First-principles data

We ran PET-MAD-S 1.6 (machine-learned potential) on α-MoB2 (space group P6/mmm) (at 12 GPa) (remark: without LO-TO splitting) and found that its maximum zone-center phonon frequency (no LO-TO splitting) is 898 cm-1.